DFT results

half-Heusler FeTeZr
functional: r2SCAN
remark: signs depend on the cell's orientation
Pockels coefficient r41: 1.77 pm/V

AlInSe4Zn (#82)
functional: r2SCAN and r2SCAN+rVV10
remark: signs depend on the cell's orientation
Pockels coefficient r63: -3.72 pm/V
Pockels coefficient r41: -2.85 pm/V
Pockels coefficient r51: 0.50 pm/V
Pockels coefficient r13: 0.41 pm/V

ZnGaON (Pmc21)
functional: r2SCAN
remark: signs depend on the cell's orientation
Pockels coefficient r33: 2.10 pm/V
Pockels coefficient r23: -0.81 pm/V
Pockels coefficient r42: -0.78 pm/V
Pockels coefficient r13: -0.22 pm/V
Pockels coefficient r51: 0.20 pm/V

SrWN3 (P1)
functional: r2SCAN
remark: signs depend on the cell's orientation
Pockels coefficient r61: -2.01 pm/V
Pockels coefficient r42: -1.72 pm/V
Pockels coefficient r23: -1.70 pm/V
Pockels coefficient r31: 1.60 pm/V
Pockels coefficient r43: 1.46 pm/V
Pockels coefficient r12: 1.16 pm/V

ZnGa2Te3S (P1)
functional: r2SCAN and r2SCAN+rVV10
remark: signs depend on the cell's orientation
Pockels coefficient r41: 4.52 pm/V
Pockels coefficient r63: 4.51 pm/V
Pockels coefficient r52: 4.43 pm/V
Pockels coefficient r23: 1.11 pm/V
Pockels coefficient r11: 1.07 pm/V
Pockels coefficient r51: -1.07 pm/V

wurtz-stannite AgCd2GaSe4 (Pmn21)
functional: r2SCAN and r2SCAN+rVV10
remark: signs depend on the cell's orientation
Pockels coefficient r33: 4.03 pm/V
Pockels coefficient r23: -1.97 pm/V
Pockels coefficient r13: -1.89 pm/V
Pockels coefficient r51: -1.84 pm/V
Pockels coefficient r42: -1.75 pm/V

B6ClK3O10 (#160)
functional: r2SCAN
remark: signs depend on the cell's orientation
Pockels coefficient r22: -0.96 pm/V
Pockels coefficient r13: 0.36 pm/V
Pockels coefficient r51: 0.22 pm/V
Pockels coefficient r33: 0.07 pm/V

F5GaMg (#20)
functional: r2SCAN
remark: signs depend on the cell's orientation
Pockels coefficient r52: 0.56 pm/V
Pockels coefficient r63: 0.30 pm/V
Pockels coefficient r41: -0.16 pm/V

BaSb (#187)
functional: r2SCAN and r2SCAN+rVV10
remark: signs depend on the cell's orientation
Pockels coefficient r22: 1.03 pm/V

Ag3SSe3V (#160)
functional: r2SCAN and r2SCAN+rVV10
remark: signs depend on the cell's orientation
Pockels coefficient r13: 1.01 pm/V
Pockels coefficient r33: 0.95 pm/V
Pockels coefficient r51: 0.62 pm/V
Pockels coefficient r22: 0.19 pm/V

delta-AlH3O3
functional: r2SCAN
remark: signs depend on the cell's orientation
Pockels coefficient r41: 0.30 pm/V
Pockels coefficient r63: -0.26 pm/V
Pockels coefficient r52: 0.24 pm/V

BiSiF7 (P21)
functional: r2SCAN
remark: signs depend on the cell's orientation
Pockels coefficient r52: -0.21 pm/V
Pockels coefficient r41: 0.16 pm/V